Calculated properties

When a vacant hafnium site (Va_Hf) in monoclinic hafnium dioxide is calculated with DFT-HSE06, the metastable transition level above valence band (-2/-3) is 2.25 eV and the metastable transition level below conduction band (-2/-3) is 3.44 eV.